Calculated properties

The reaction Ti(NMe2)4 → Ti(NMe2)3* + NMe2* (Ti(NMe2)4 = tetrakis(dimethylamido)titanium) at a full inhibitor layer of bis(dimethylamino)dimethylsilane (bound by SiMe2(NMe2)2 → SiC6H17N2* + ½ H2; 1.9 per nm²), less one molecule per cell, on bare ruthenium(0001) (1.57 nm² of surface per supercell) was studied in optB88-vdW//r²SCAN+rVV10 (remark: not checked against measurements; the inhibitors move aside, over an unknown barrier), where its ΔE_rxn (separated reactants → adsorbed products) equals -1.43 eV.

the reaction CH2CCHC(CH2)O* → CH2C(O)CHCCH* + H* on Mo(110) was studied in optB88-vdW//rev-vdW-DF2 (remark: not checked against measurements), where its ΔE_r (each adsorbed species calculated separately) equals -0.75 eV.

the reaction SiClOCH(CH2N(CH3)2)(CH3)* → SiOCH(CH2N(CH3)2)(CH3)* + Cl* on Ni/Si-terminated NiSi(010) (axes b < a < c) was studied in optB88-vdW//rev-vdW-DF2 (remark: not checked against measurements), where its ΔE_r (each adsorbed species calculated separately) equals -0.11 eV.

The reaction Ru(acac)2(CO)2 → Ru(acac)2(CO)* + CO (Ru(acac)2(CO)2 = bis(acetylacetonato)dicarbonylruthenium) at a full inhibitor layer of acetic acid (bound by AcOH + OH* → C2H3O2* + H2O; 3.4 per nm²) on a-SiO₂ with a surface OH coverage of 4.1 per nm² (1.45 nm² of surface per supercell) was studied in optB88-vdW//r²SCAN+rVV10 (remark: not checked against measurements; one patch of a glass that a learned potential made; the separated products may be too high; the slab has a lower form), where its reaction energy to the fully separated products, referenced to the separated reactants equals 1.02 eV.